Simulation summary

[LAK on r2SCAN geometries] InGaZnO4 (amorphous), O atom (bonded to 3 In and 1 Ga; 3.48 Å from the defect) at an O vacancy holding one H (charge -1; as H on metal; the missing O was bonded to 1 In, 1 Ga and 2 Zn; nearest metals Zn at 1.9 Å, Zn at 2.1 Å, In at 2.7 Å, Ga at 2.7 Å and Zn at 3.1 Å) (remark: such values missed their lab check; a learned potential made the glass; metals trap two of the electrons, and in HSE06 such forms are almost never as stable as charge +1): ¹⁷O quadrupolar coupling constant C_Q = 2.31 MHz